First-principles data

LaYCu2Sb4 in P4mm
functional: r2SCAN
atomic volume: 24.0 A^3/atom